First-principles data

Task: estimate the r2SCAN result for a tin substitutional on silicon (SnSi) in Sc3SiC (Pm-3m, cubic) (1 of 8 replaced).
Answer: substitution energy -0.58 eV

Q: What does r2SCAN+D3(BJ) give for an aluminum substitutional on tungsten (AlW) (next to 6 Se) in W3NbS2Se6 (Imm2, orthorhombic) (1 of 6 replaced)?
A: The lattice constant a is 3.342 Å, the lattice constant b is 25.39 Å, the lattice constant c is 5.800 Å, the mean distance from the doped site to its 6 nearest neighbours is 2.539 Å and the change in volume per atom is 1.663 %.

Task: estimate the PBEsol result for a chromium substitutional on molybdenum (CrMo) in γ-MoC (1 of 18 replaced).
Answer: substitution energy 0.65 eV

Q: What does r2SCAN give for the (0001) surface of Co (R-3m, rhombohedral) (film thickness 14.7 Å) (remark: doubtful)?
A: The spin polarisation near the Fermi level is -63.46 %.